Computed values

LaCrO4(011) (space group P21/c), O-terminated, with O and LaCr beneath
functional: r²SCAN+U
local moment on the chromium atoms nearest the surface: 0.75 μ_B

K2NiF4-type Ba2RuO4(110) (space group I4/mmm), terminated by a half-occupied layer of O, with Ba2RuO2 beneath
functional: r2SCAN meta-GGA
local moment on the ruthenium atoms nearest the surface: 1.74 μ_B

Ta2MoO6(310) (space group C2/m), O-terminated, with O, TaO and Mo beneath
functional: r2SCAN meta-GGA
local moment on the molybdenum atoms nearest the surface: 2.41 μ_B

kagome CoSn(10-11), terminated by a half-occupied layer of Co, with Sn beneath
functional: r2SCAN meta-GGA
local moment on the cobalt atoms nearest the surface: 1.79 μ_B

SrZnCr(PO4)2(01-1) (space group P-1), terminated by 2 O, with O and Cr beneath
functional: r²SCAN+U
local moment on the chromium atoms nearest the surface: 3.13 μ_B

NiAs-type TiSb (space group P63/mmc), (10-10) surface, ending in Sb over 2 Ti
functional: r2SCAN meta-GGA
local moment on the titanium atoms nearest the surface: 0.06 μ_B

LiPdGaF6(0001) (space group P-31c), terminated by a half-occupied layer of Pd, with 3 F beneath
functional: r2SCAN meta-GGA
local moment on the palladium atoms nearest the surface: 0.00 μ_B

BaFeF4 (space group Cmc21), (110) surface, ending in F over Ba
functional: r²SCAN+U
local moment on the iron atoms nearest the surface: 3.37 μ_B

FeGe2(110) (space group Fm-3m), FeGe2-terminated, with FeGe2 beneath
functional: r2SCAN meta-GGA
local moment on the iron atoms nearest the surface: 2.66 μ_B

C15 UMn2(100), terminated by a half-occupied layer of Mn, with U beneath
functional: r2SCAN meta-GGA
local moment on the manganese atoms nearest the surface: 1.04 μ_B
local moment on the uranium atoms nearest the surface: 2.19 μ_B

MnPO4·H2O(111) (space group C2/c), O-terminated, with O beneath
functional: r²SCAN+U
local moment on the manganese atoms nearest the surface: 3.33 μ_B

Sc2Fe3Si(10-10) (space group P63/mmc), Sc2Fe-terminated, with 2 Fe beneath
functional: r2SCAN meta-GGA
local moment on the iron atoms nearest the surface: 2.83 μ_B

C9H10CeNO12(100) (space group P-1), H-terminated, with O (out of HO), H (out of HO) and 2 O beneath
functional: r²SCAN+rVV10
local moment on the cerium atoms nearest the surface: 0.92 μ_B

Sr3CuIrO6(010) (space group C2/c), Sr2O2-terminated, with Sr beneath
functional: r2SCAN meta-GGA
local moment on the copper atoms nearest the surface: 0.63 μ_B
local moment on the iridium atoms nearest the surface: 0.43 μ_B

double perovskite Ba2CaIrO6(111), terminated by a half-occupied layer of Ca, with Ba beneath
functional: r2SCAN meta-GGA
local moment on the iridium atoms nearest the surface: 1.07 μ_B

ZnMnO3 (space group R-3), (0001) surface, ending in Zn over 3 O
functional: r²SCAN+U
local moment on the manganese atoms nearest the surface: 2.60 μ_B